Computed values

At the r2SCAN + one-dimensional multiphonon theory with HSE06 coupling level, an Al-for-C substitution (Al_C) in 4H-silicon carbide (at the h site of C, total magnetic moment 2 μ_B for q = +1 and 1 μ_B for q = 0) (remark: the same atoms are lower as another defect; the spin is unsure; from an extrapolated curve; other routes probably dominate; such values missed their lab check badly, and real capture can be far faster) shows a σ_n (direct multiphonon, 300 K, q = +1) of 3.6e-22 cm² and a direct multiphonon hole capture cross-section at 300 K, charge state 0 of 5.4e-17 cm².

According to HSE06 on r2SCAN geometries, an O atom (bonded to 1 In, 2 Ga and 1 Zn; 3.01 Å from the defect) at an O vacancy with one H 2.7 Å away (charge -1; as H on metal; the missing O was bonded to 1 In and 3 Zn; the metals nearest to the vacant site are In at 1.4 Å, Zn at 2.2 Å, Zn at 2.4 Å, Zn at 3.0 Å and In at 3.2 Å) in amorphous-phase InGaZnO4 (remark: such values missed their lab check; a learned potential made the glass; metals trap two of the electrons, and in HSE06 such forms are almost never as stable as charge +1; includes a lasting rearrangement of the glass) has a NQCC C_Q for ¹⁷O of -1.52 MHz.

According to RPBE//r2SCAN+rVV10, the ligand transfer F* + SiBr4 → Br* + SiFBr3, which hands Br to a top Hf atom (originally bonded to 6 F) on (100)-oriented HfF4 surface (surface unit cell of 1.52 nm²) (remark: not checked against measurements; the product has a lower form) has a reaction energy from the separated reactants to the separated products of 0.38 eV and a reaction energy of the product desorption step of -0.31 eV.

According to r2SCAN+rVV10, the polar Pca2₁ phase of HfO2 with 12.5 cat.% Al and compensating vacancies on 3.12% of O sites ((111) film, biaxial strain ε = -2%, one quasi-random cation arrangement in a Hf28Al4O62 cell) (remark: a more distorted form of the stress-free polar phase is lower) has a mean Al bond length of 1.880 Å and a mean Hf bond length of 2.103 Å.

At the r2SCAN level, C on O's site next to interstitial K in alpha-quartz SiO2 in P3221 (net spin 2 μB at charge +1 and 1 μB at charge 0, in a metastable form at charge +1) (remark: one vibration describes it poorly; such values missed their lab check) shows an effective vibrational quantum ħΩ at charge +1 along the generalized coordinate Q between charge states +1 and 0 of 25 meV, a HR factor, q = 0, starting at the q = +1 geometry of 31, an effective vibrational quantum ħΩ at charge 0 along the generalized coordinate Q between charge states +1 and 0 of 34 meV and a full width at half maximum of the emission band at 0 K for electron capture at charge +1 of 0.49 eV.

According to transition-state theory on PBEsol, an isolated Cu atom adsorbed on Ru(0001) covered by two pseudomorphic Ni overlayers (remark: not checked against measurements; the search for paths was incomplete; the adatom is metastable, as it's lower once it enters or rearranges the surface; a saddle lies slightly off the traced path; a lower route may have been missed; it's partly embedded in the top layer; the added element's arrangement is assumed) has a site-to-site jump frequency per path along the easiest direction at 25 °C of 9.5e+06 s⁻¹, a site-to-site jump frequency per path along the easiest direction at 100 °C of 1.3e+08 s⁻¹, a site-to-site jump frequency per path along the easiest direction at 250 °C of 2.7e+09 s⁻¹ and a site-to-site jump frequency per path along the easiest direction at 400 °C of 1.4e+10 s⁻¹.

At the RPBE//rev-vdW-DF2 level, adsorbed MoO2Br2 reacting with adsorbed Si to give adsorbed MoO2Br plus adsorbed SiBr on the Si-terminated (112) surface of tetragonal MoSi2 precovered with 16.9 Si per nm² (1.24 nm² surface supercell) (remark: the surface itself rearranges; the layer rearranges into a lower form than its reference; the layer has a lower arrangement that the search missed) shows a barrier height from the separately adsorbed reactants of 0.54 eV.

At the HSE06 on r2SCAN geometries level, an O atom (neighbours Zn at 2.03 Å (which has 4 O), Zn at 2.03 Å (4 O), In at 2.14 Å (5 O), In at 2.19 Å (4 O); 3.0 Å from the defect) at an O vacancy holding one H (charge 0; as H on metal; the missing O was bonded to 3 In and 1 Zn; nearest metals Zn at 2.3 Å, In at 2.3 Å, In at 2.3 Å, In at 2.6 Å and In at 3.0 Å) in amorphous indium gallium zinc oxide with an atomic ratio of In:Ga:Zn = 1:3:6 (remark: a learned potential made the glass; it may ionize in a larger cell; this form is never the stable one in HSE06) shows a local s spin magnetization inside the PAW sphere of 0.023 electrons and a spin-up minus spin-down p occupancy of the atom's PAW sphere of 0.048 electrons.